Simulation summary

Experimentally, BaBeF4 (phase not stated) has a refractive index of 1.447 (at 589 nm, least principal value). We ran r²SCAN, of the electrons alone, at long wavelengths on tetragonal barium tetrafluoroberyllate [I41/amd] and found that its refractive index anisotropy (Δn) is 0.030 and its real part of the refractive index is 1.430.